First-principles data

Compound  Symmetry  System  Functional  Remark  Ionization energy [eV]
Ag2InGaSe2Te2  C2  (100) surface, 15.6 Å film  SOGGA  -  5.24
CdSnGe<sub>2</sub>O<sub>6</sub>  C2/c  (001) surface plane, 10.5 Å film  r²SCAN  -  5.83
Li2PbGeSe4  I-42m  (100) surface, 10.3 Å film  WC  -  5.62
K<sub>4</sub>OBr<sub>2</sub>  I4/mmm  (100) surface plane, 5.1 Å film  GGA-PBEsol  -  2.71
Co<sub>2</sub>P<sub>2</sub>O<sub>7</sub>  P2<sub>1</sub>/c  (010) surface plane, 9.7 Å film  r²SCAN  not the ground state  6.27
ThNI  -  Br substituting for I in a sheet, 12.5% Br  HSE  -  6.65
RbNaMgO<sub>2</sub>  C2/c  (001) surface plane, 6.9 Å film  r²SCAN  -  3.75
Cd3S2Te  Imm2  (100) surface, 8.5 Å film  r2SCAN+SOC  -  5.91
InAl<sub>2</sub>P<sub>2</sub>As  Cm  (010) surface plane, 6.0 Å film  GGA-PBEsol  -  5.47
SnPtSSe<sub>3</sub>  Cm  2D sheet, 2 layers  r2SCAN+rVV10  doubtful  5.97
PbCuF<sub>4</sub>  C2/m  (010) surface plane, 8.6 Å film  HSE  -  8.98
AcScTeO<sub>6</sub>  P312  (11-20) surface plane, 8.0 Å film  HISS  -  8.18